hybrid DFT (HSE06) predicts that an interstitial H atom complexed with an interstitial O atom (H_i–O_i) in beta-Si3N4 (space group P6_3/m) (charge 0, spin 1/2, about C1 symmetry, nucleus: N with 3 Si at 1.75 to 1.77 Å, 2.16 Å from the atom with the most spin) (remark: this charge is never the stable one) has a principal ¹⁴N hyperfine value (smallest in size) of 2.27 MHz, a principal ¹⁴N hyperfine value (middle in size) of 2.31 MHz, a principal ¹⁴N hyperfine value (largest in size) of 54.9 MHz and a core-polarization part of the isotropic ¹⁴N hyperfine coupling of -17.5 MHz.
hybrid DFT (HSE06) predicts that B replacing Ga complexed with a vacant Ga site (B_Ga–Va_Ga) in wurtzite GaN (charge -2, spin 1/2, about C1 symmetry, nucleus: N with 1 B at 1.66 Å and 3 Ga at 1.99 to 2.00 Å, 2.5 Å from the atom with the most spin) has a principal ¹⁴N hyperfine value (smallest in size) of 13.6 MHz, a principal ¹⁴N hyperfine value (middle in size) of 13.6 MHz, a principal ¹⁴N hyperfine value (largest in size) of 24.4 MHz and a core-polarization part of the isotropic ¹⁴N hyperfine coupling of -3.35 MHz.